DFT results

W at the Σ5 [001] symmetric tilt grain boundary with (210) boundary plane in fcc Cu (substituted for Cu, areal solute concentration 7.0 atoms/nm²) was studied in r2SCAN, where its shortest W–Cu interatomic distance equals 2.66 Å, its net atomic charge of the W solute from Bader analysis equals 0.70 e and its expansion normal to the boundary relative to the clean boundary equals 0.24 Å.